Simulation summary

TiHfPbSrO6 (I-4) was studied in SCAN (remark: doubtful: it includes the strain energy of another functional's geometry), where its formation energy referenced to the I4/m phases of Sr2HfTiO6 and Pb2HfTiO6 equals -0.910 meV/atom.